We ran r²SCAN on Zn3Zr2 (No. 63) and found that its D(E_F) is 0.69 per eV per atom.